Task: estimate the DFT-r2SCAN result for Al2O3 [R-3c] (corundum lattice, sheared along [-1100] on the (0001) plane, remaining stresses kept at zero) (remark: past the first instability in r2SCAN).
Answer: strain energy (at 21% shear strain) 157.1 meV/atom, strain energy (at 22.8% shear strain) 179.1 meV/atom and strain energy (at 24.5% shear strain) 200.6 meV/atom

Task: estimate the DFT-r2SCAN result for the C_Ge–H_i pair in diamond-cubic Ge (at the measured lattice, charge -1, C3v symmetry, local vibrational mode: the 3rd highest of 4, 2-fold degenerate).
Answer: harmonic wavenumber 573 cm-1, harmonic wavenumber (64-site cell, one k-point) 587 cm-1, harmonic wavenumber (D in place of the defect's H) 559 cm-1 and harmonic wavenumber (¹³C in place of ¹²C at the defect's C) 553 cm-1

Task: estimate the r2SCAN+rVV10 result for BuNH2 adsorbed on Co(0001), with a full layer of H in fcc hollows (molecular adsorption, coverage 1.19 nm⁻²).
Answer: deformation energy of the surface 0.40 eV, deformation energy of the adsorbate 0.05 eV, interaction energy of the deformed adsorbate and surface -1.03 eV and nonlocal dispersion term of the adsorption energy -0.43 eV

Task: estimate the r2SCAN on r2SCAN+rVV10 geometries result for a surface Si atom (bonded to 3 Si, and to S of the adsorbate; 0.5 Å below the adsorbate-free surface's top heavy atom) beside intact adsorbed H2S on clean Si(100)-p(2×2) surface with asymmetric dimers (0.85 nm⁻² coverage) (remark: at best metastable, as a reacted form is lower).
Answer: Bader charge of Si (ground state) 0.04 e and Bader charge of Si (with the core hole, counting its charge) -0.80 e

Q: What does DFT-r2SCAN give for polar orthorhombic (Pca21) ZrO2 with Sc on 12.5% of the cation sites and Ta on 12.5% of the cation sites (fully relaxed, single Zr24Sc4Ta4O64 SQS) (remark: not checked against measurements)?
A: The mean optical permittivity is 5.08.

Q: What does RPBE-D3//r2SCAN+rVV10 give for Zr(NMe2)4 adsorbed on hydroxylated monoclinic HfO2(-111), with 2.3 terminal OH and 2.3 bridging OH per nm² (molecular adsorption, coverage 0.76 nm⁻²) (remark: not checked against measurements; at best metastable, as a reacted form is lower in r2SCAN+rVV10)?
A: The adsorption energy (negative if bound) is -2.45 eV.

Task: estimate the DFT-PBEsol result for polar orthorhombic (Pca21) ZrO2 with Cr on 6.25% of the cation sites and compensating vacancies on 1.56% of the O sites (unstressed, one Zr30Cr2O63 special quasi-random structure, single-domain, long axis labelled 1, positive 3 along the polarization relative to the fluorite parent phase) (remark: not checked against measurements).
Answer: piezoelectric constant d33 -3.3 pm/V, piezoelectric constant d31 -1.4 pm/V, piezoelectric constant d32 -2.5 pm/V, piezoelectric constant d15 -2.5 pm/V, piezoelectric constant d24 8.7 pm/V and piezoelectric constant d33,f of a clamped film (along c) -4.58 pm/V

Q: What does HSE06 ΔSCF give for an O atom (bonded to 2 Hf at 1.93 to 1.95 Å with an angle of 118°; 0.4 Å into the orthorhombic HfO2 from the interface) in a stack of amorphous SiO2 with an orthorhombic HfO2(100) overlayer (remark: atoms' shifts narrowly missed their lab check; one small model of the interface)?
A: The core-level O 1s binding-energy shift (relative to the mean line inside the orthorhombic HfO2) is -0.76 eV.

Task: estimate the transition-state theory on HSE06-D3(BJ)//r2SCAN+rVV10 result for the reaction Si-H* + Ru(tmm)(CO)3 → Si-Ru(CO)3(tmm·H)* (Ru(tmm)(CO)3 = tricarbonyl(trimethylenemethane)ruthenium) on α-cristobalite SiO2(101) slab with 4.9 Si-H terminations per nm² of surface (A = 1.63 nm², P = 10 Pa) (remark: r2SCAN+rVV10 missed its lab check on sticking probabilities; with estimated vibrations).
Answer: log10 of the rate constant of the reaction from the adsorbed state in s⁻¹ (250 °C) -10.3

Task: estimate the DFT-r2SCAN result for a freestanding (100) thin film (t = 1.94 nm) of AlRh [Pm-3m] (atomic layers: 13, termination: Al on both faces) (remark: magnetic here, unlike the bulk, perhaps spuriously).
Answer: density of states at the Fermi level 0.322 states/(eV atom)

Q: What does r2SCAN+rVV10 give for Mo(CO)6 adsorbed on a full inhibitor layer of (dimethylamino)trimethylsilane (bound by SiMe3(NMe2) → SiC5H14N* + ½ H2; 2.0 per nm²), less one molecule per cell, on clean (110) surface of tungsten (1.48 nm² of surface per supercell)?
A: The shortest distance from the molecule's O to the surface's W is 2.27 Å, the height of the precursor's Mo above the undisturbed layer's top heavy atom is 0.3 Å and the net Bader charge of the adsorbed molecule is -0.24 e.

Q: What does RPBE//rev-vdW-DF2 give for the reaction CH2NH* → CH2* + NH* on Rh(111) (remark: not checked against measurements)?
A: The reaction energy (each species adsorbed separately) is -0.19 eV.

Q: What does r2SCAN+rVV10 give for single Rh adatom on free-standing pristine graphene (activated state for permeation through the membrane)?
A: The distance from the sheet's mid-plane is 0.47 Å, the Bader charge of Rh is 0.64 e, the Hirshfeld moment of Rh is 0.94 μB, the net spin moment is 3 μB, the shortest Rh-C distance is 1.92 Å and the deformation energy of the sheet is 13.61 eV.

Task: estimate the RPBE result for Cu self-diffusion along the Σ27 (115)[1-10] symmetric tilt grain boundary in fcc Cu (remark: the same calculation in r2SCAN missed its lab check).
Answer: activation energy including any defect formation (along [1-10]) 1.05 eV and activation energy including any defect formation (along [55-2]) 1.31 eV

Task: estimate the transition-state theory on optB88-vdW//r2SCAN+rVV10 result for the reaction TaCl5 → TaCl4* + Cl* at a full inhibitor layer of (dimethylamino)trimethylsilane (bound by SiMe3(NMe2) → SiC5H14N* + ½ H2; 2.0 per nm²) on clean (110) surface of molybdenum (A = 1.54 nm², P = 10 Pa) (remark: not checked against measurements; from a constrained structure, not a true saddle; the inhibitors move aside, over an unknown barrier; the top may be a constrained point on the way into the layer; with estimated vibrations).
Answer: Arrhenius activation energy of the reaction from the adsorbed state (400 °C) 0.49 eV, log10 of the rate constant of the reaction from the adsorbed state in s⁻¹ (400 °C) 9.9, log10 of the reverse rate constant in s⁻¹ (400 °C) -10.6 and log10 of the reaction probability per collision (400 °C) -1.3

Q: What does r2SCAN+rVV10 give for wurtzite Al0.83Sc0.17N with In on 8.33% of the cation sites (stress-free, one quasi-random Al36Sc8In4N48 cell)?
A: The mean Bader charge of Al is 2.49 e, the mean Bader charge of In is 1.53 e, the mean Bader charge of Sc is 1.89 e and the mean Bader charge of N is -2.31 e.